DFT results

Mn substituted on the Co sublattice at the Si-terminated CoSi2(111) ‖ N-terminated WC-type TaN(0001) coincidence interface, 1 solute per 0.86 nm², 7:12 surface unit cell match, twist angle 10.9°, TaN strain -2.2% and -2.2% | r²SCAN (remark: not checked against measurements; an idealized interface, with no sites tried inside the TaN; a lower structure may exist; the clean interface may be only metastable; the conductor would break within itself first; the fracture surfaces are metastable) | E_seg^FS, substitutional solute from bulk CoSi2 to the CoSi2 fracture surface (negative = bound): -0.56 eV